First-principles data

Task: estimate the r2SCAN with HSE06 band edges result for a selenium-on-aluminum antisite defect (Se(Al)) in Al2Se3 (Cc) (site 4a: 0 0.07 0) (remark: further charges may be stable).
Answer: acceptor level (0/-) above E_v 0.89 eV, acceptor level (0/-) below E_c 2.00 eV, transition level (-/3-) above E_v 1.89 eV and transition level (-/3-) below E_c 1.00 eV

Q: What does r2SCAN with HSE06 band edges give for a fluorine-for-oxygen substitution (F(O)) in P2Te2O9 (Cc) (site 4a: 0.07 0.09 0.17) (remark: further charges may be stable)?
A: The donor level (+/0) above E_v is 3.77 eV, the donor level (+/0) below E_c is 1.30 eV, the acceptor level (0/-) above E_v is 3.80 eV and the acceptor level (0/-) below E_c is 1.27 eV.

Task: estimate the hybrid DFT (HSE06) result for Sr on Ag's site in AgNb3O8 (Ibam) (remark: further charges may be stable).
Answer: donor level (+/0) above E_v 3.04 eV and donor level (+/0) below E_c 0.00 eV

Q: What does hybrid DFT (HSE06) give for an aluminum–strontium defect pair (Al(Hf)–Sr(Hf)) in monoclinic HfO2 (remark: the host may rearrange around Al_Hf–Sr_Hf(-1))?
A: The transition level (-/3-) above E_v is 2.00 eV and the transition level (-/3-) below E_c is 3.68 eV.

Q: What does PBE0 give for a nitrogen–phosphorus defect pair (N(O)–P(Si)) in ZrSiO4 (I4_1/amd) (remark: N_O–P_Si(+6) may not be converged; N_O–P_Si(+5) may not be converged; the host may rearrange around N_O–P_Si(+5))?
A: The transition level (6+/5+) above E_v is 0.80 eV.

Q: What does DD-RSH-CAM give for Mn on Cu's site in La2Cu2O2TeS (P4mm)?
A: The donor level (+/0) above E_v is 2.15 eV and the donor level (+/0) below E_c is 0.43 eV.

Task: estimate the r2SCAN+rVV10 with HSE06 band edges result for a magnesium-for-gallium substitution (Mg(Ga)) in Ga5As3Se3 (Pmm2) (on the 2g position, fractional coordinates 0, 0.34, 0.01) (remark: further charges may be stable).
Answer: acceptor level (0/-) above E_v 0.54 eV and acceptor level (0/-) below E_c 0.93 eV

Q: What does r2SCAN+rVV10 with HSE06 band edges give for interstitial hydrogen (H(i)) in SnSr3As4 (Pnma)?
A: The transition level (+/-) above E_v is 0.48 eV and the transition level (+/-) below E_c is 0.67 eV.